Simulation summary

DFT (r2SCAN) gives the (010) surface of Al3As3MgTe [Pmn2_1] a surface energy γ of 0.43 J m⁻².
DFT (r2SCAN) predicts that GeLi2NiO4 [P2/c] has a magnetic moment per atom of 0.00 μB/atom.
at 0 K, the Pockels tensor predicts that beta-sodium trioxovanadate(V) [Pnma] has a largest linear electro-optic coefficient at constant strain of 0.00 pm/V, a clamped (n³r/ε)_max with ε along the field of 0.00 pm/V and a maximum clamped electro-optic figure of merit n³r of 0.00 pm/V.
DFT (r2SCAN) predicts that Sr3NdF9 [P4mm] (remark: 4f moments left out) has a magnetic moment per atom of 0.00 μB/atom.
DFT (r2SCAN) gives HoCuAsO [P4/nmm] a formation energy per atom of -1.94 eV/atom.
revTPSS gives L12 Fe3Ni [Pm-3m] a maximum magnetic moment on an individual atom of 2.57 μB, a Js of 2.17 T, an unsigned degree of spin polarisation at EF of 56 % and an energy change from FM to the most stable non-FM ordering of 14 meV per magnetic atom.
hybrid DFT (HSE06) predicts that MoO6Te [R-3] (remark: without LO-TO splitting) has a maximum zone-center phonon frequency (no LO-TO splitting) of 991 cm^-1.
DFT (r2SCAN) gives C4OScZr4 [I4/m] a B0 of 217 GPa.
DFT (r2SCAN) gives the (211) surface of Cr2Zr [I4_1/amd] an E_vac − EF of 3.95 eV.
DFT (r2SCAN) predicts that B6ScW2 [R-3m] has a V/N of 9.3 A^3/atom.
hybrid DFT (HSE06) predicts that Li3Bi3Te2O12 [Ia-3d] has a theoretical band-gap energy of 4.46 eV.
r2SCAN+rVV10 predicts that AgAsSc2Te2 [R-3m] has a B0 of 69 GPa.
DFT (r2SCAN) gives baddeleyite-type niobium oxynitride (temperature: 300) a κph ∥ c (300 K, BTE, r2SCAN) of 19.35 W m-1 K-1.
Boltzmann equation in the hybrid HSE06 predicts that BeAl2Ta2O9 [R-3c] (temperature: 300) has an average lattice thermal conductivity at room temperature (HSE06) of 13.2 W m-1 K-1, a lattice thermal conductivity along the least conductive direction at room temperature (BTE, HSE06) of 12.94 W m-1 K-1, a κL,max/κL,min at room temperature (HSE06, BTE) of 1.06, an avg. phonon linewidth/frequency (300 K, BTE, HSE06) of 1.11 % and a HSE06 BTE fraction of phonon thermal conductivity arising from intermode tunneling at room temperature of 5.22 %.
DFT-PBEsol gives Al3B2Mo2 [Cmmm] a shear modulus of 101 GPa and an E-modulus of 256 GPa.
DFT (r2SCAN) predicts that the (20-21) surface of WTc3 [P63/mmc] has a surface energy γ of 2.78 J m⁻².